r2SCAN on HSE06 geometries predicts that a substitutional nitrogen impurity at the oxygen site (N_O) in rutile stannic oxide (charge +3, spin 1, about C1 symmetry, nucleus: Sn with 6 O at 1.98 to 2.31 Å, 2.99 Å from the atom with the most spin) (remark: this charge is never the stable one; the isotropic part lacks core polarization) has an isotropic ¹¹⁹Sn hyperfine coupling constant A_iso of -91.7 MHz and an anisotropic ¹¹⁹Sn hyperfine coupling constant b (A∥ = a + 2b) of -9.18 MHz.